When tetragonal Ag<sub>2</sub>LiSbSe<sub>4</sub> in No. 82 is calculated with r2SCAN+rVV10, the hole effective mass m<sub>h</sub>* in the (001) plane is 0.88 m₀ and the c-axis hole mass m<sub>h</sub>,c is 0.55 m₀.
We ran r2SCAN+U on double perovskite OsFeCa<sub>2</sub>O<sub>6</sub> and found that its hole mass along the b-axis is 2.7 m₀, its hole mass along an axis tilted 21° from [101] is 2.8 m₀ and its hole mass along an axis tilted 15° from [10−1] is 3.7 m₀.
We ran r²SCAN on AgCu2TeO6 in C2/c and found that its hole mass along an axis tilted 13° from [10−1] is 3.1 m₀, its hole mass along an axis tilted 13° from [101] is 5.1 m₀ and its hole mass along the b-axis is 18 m₀.
We ran r2SCAN+rVV10 on orthorhombic CrSI in No. 59 and found that its hole mass along the b-axis is 0.75 m₀, its c-axis hole mass m<sub>h</sub>,c is 2.8 m₀ and its effective hole mass parallel to a is 3.5 m₀.
When tetragonal CoSr<sub>2</sub>O<sub>2</sub>Cl<sub>2</sub> in No. 139 is calculated with r2SCAN+U, the hole effective mass m<sub>h</sub>* in the (001) plane is 0.59 m₀.
When Ba3SrMg2Te2O12 in R3m is calculated with r²SCAN, the hole effective mass m<sub>h</sub>* in the (001) plane is 2.1 m₀ and the c-axis hole mass m<sub>h</sub>,c is 2.1 m₀.
When trigonal LaScP<sub>2</sub>O<sub>8</sub> in No. 164 is calculated with r²SCAN, the hole effective mass m<sub>h</sub>* in the (001) plane is 1.5 m₀ and the c-axis hole mass m<sub>h</sub>,c is 35 m₀.
We ran r2SCAN+rVV10 on K3SmAs2S8 in C2/c and found that its hole effective mass m<sub>h</sub>* at 9° from the (100) normal is 0.97 m₀, its hole mass along the b-axis is 1.0 m₀ and its hole mass 9° off the c-axis is 4.8 m₀.
When LaCrTiO6 in P-31c is calculated with r2SCAN+U, the hole effective mass m<sub>h</sub>* in the (001) plane is 3.4 m₀ and the c-axis hole mass m<sub>h</sub>,c is 5.9 m₀.
When TlCaVBr6 in C2/c is calculated with r2SCAN+U+rVV10, the hole effective mass at 14° from the normal to the ab plane is 0.72 m₀, the hole effective mass at 14° from the a axis is 0.74 m₀ and the hole mass along the b-axis is 0.99 m₀.
When orthorhombic TlNa<sub>4</sub>Cl<sub>5</sub> in No. 71 is calculated with r2SCAN+rVV10, the hole mass along the b-axis is 0.24 m₀ and the effective hole mass parallel to a is 16 m₀.
We ran r2SCAN+U on triclinic CaCo<sub>3</sub>C<sub>4</sub>O<sub>12</sub> in No. 1 and found that its hole mass along an axis tilted 21° from [1−11] is 11 m₀, its hole mass along an axis tilted 10° from [10−1] is 14 m₀ and its hole mass along an axis tilted 7° from [111] is 34 m₀.
When monoclinic Gd<sub>2</sub>BaCl<sub>8</sub> in No. 12 is calculated with r2SCAN+rVV10, the hole mass along an axis tilted 17° from [10−1] is 1.3 m₀, the hole mass along the b-axis is 6.4 m₀ and the hole mass along an axis tilted 9° from [101] is 9.9 m₀.
When triclinic C<sub>30</sub>H<sub>22</sub>N<sub>2</sub>O<sub>2</sub>S<sub>4</sub> in No. 2 is calculated with r2SCAN+rVV10, the hole effective mass at 18° from the a axis is 2.6 m₀, the effective hole mass at 18 degrees from the direction perpendicular to the a–c plane is 3.2 m₀ and the hole effective mass at 4° from the normal to the ab plane is 7.0 m₀.
We ran r2SCAN+rVV10 on rhombohedral Ac<sub>3</sub>LaRb<sub>4</sub>S<sub>8</sub> in No. 166 and found that its hole effective mass m<sub>h</sub>* in the (001) plane is 2.0 m₀ and its c-axis hole mass m<sub>h</sub>,c is 5.1 m₀.
We ran r2SCAN+rVV10 on tetragonal In<sub>2</sub>BaTe<sub>4</sub> in No. 97 and found that its hole effective mass m<sub>h</sub>* in the (001) plane is 1.4 m₀ and its c-axis hole mass m<sub>h</sub>,c is 0.28 m₀.
We ran r2SCAN+rVV10 on trigonal NpInCsCl<sub>6</sub> in No. 149 and found that its hole effective mass m<sub>h</sub>* in the (001) plane is 4.2 m₀ and its c-axis hole mass m<sub>h</sub>,c is 4.5 m₀.
We ran r2SCAN+rVV10 on RbTlWS4 in P21/m and found that its hole mass along the b-axis is 0.69 m₀, its effective hole mass parallel to a is 2.5 m₀ and its effective mass of holes along c* is 18 m₀.
When Pb5Cu(SeO3)4Cl4 in C2/c is calculated with r²SCAN, the hole effective mass at 4° from the a axis is 6.2 m₀.
When C7H14O2Cl2 in P1 is calculated with r2SCAN+rVV10, the hole mass along an axis tilted 13° from [10−1] is 2.8 m₀, the hole effective mass at 14° from the a axis is 21 m₀ and the effective hole mass at 12 degrees from the direction perpendicular to the a–c plane is 22 m₀.
We ran r2SCAN+rVV10 on SrIn2USe4 in P2/m and found that its effective mass of holes along c* is 0.59 m₀, its hole mass along the b-axis is 0.77 m₀ and its effective hole mass parallel to a is 2.2 m₀.
When La7MnCl12 in R-3 is calculated with r2SCAN+rVV10, the hole effective mass m<sub>h</sub>* in the (001) plane is 26 m₀ and the c-axis hole mass m<sub>h</sub>,c is 6.6 m₀.
We ran r2SCAN+rVV10 on monoclinic In<sub>3</sub>AsS<sub>3</sub> in No. 8 and found that its hole mass along the b-axis is 0.30 m₀, its hole effective mass at 11° from the a axis is 3.2 m₀ and its hole effective mass at 11° from the normal to the ab plane is 9.4 m₀.
We ran r2SCAN+rVV10 on Sr5As2P6 in C2/m and found that its hole effective mass at 3° from the a axis is 0.45 m₀, its hole mass along the b-axis is 0.83 m₀ and its hole effective mass at 3° from the normal to the ab plane is 2.3 m₀.